| Formula | Symmetry | Case | Method | Remark | Result |
|---|---|---|---|---|---|
| monoclinic NiTeO4 | P21/c | (11-1) face | r2SCAN+U | - | ionization energy 7.6 eV |
| rhombohedral ordered Sr0.5Ca0.5O | R-3m | non-spin-polarized | r2SCAN+rVV10 | - | density 4.34 g cm⁻³; crystal binding energy relative to isolated atoms 5.60 eV/atom |
| Tm2NiSn6 | Cmmm | - | r2SCAN+rVV10 | 4f moments left out | total magnetic moment per atom 0.0 μ_B/atom |
| Fe13Co3 | P4/mmm | - | PBEsol+DMFT at 600 K with a fixed double counting | - | share of the density of states projected onto magnetic ions at the poorer gap edge in dynamical mean-field theory (0 if there is no gap or a wide band sets it) 0.00 %; DMFT lasting moment m averaged over the Fe sites 1.95 μB |